- L12 Pd3Pt in Pm-3m, element: Pt: DFT-r2SCAN mean screening shift of the Pt 4f7/2 core level 0.05 eV